Calculations on an O atom (bonded to 3 Ga; 3.60 Å from the defect) at an O vacancy (charge +2; the missing O was bonded to 3 In and 1 Ga; nearest metals Ga at 2.1 Å, In at 2.3 Å, In at 2.6 Å, In at 2.6 Å and Ga at 3.3 Å) in low-density amorphous InGaZnO<sub>4</sub> (5.53 g/cm³) with r2SCAN (remark: such values missed their lab check; a learned potential made the glass; includes a lasting rearrangement of the glass) yield a ¹⁷O quadrupole coupling constant (C_Q) of 4.51 MHz and an asymmetry η<sub>Q</sub> of the quadrupole coupling tensor of 0.66.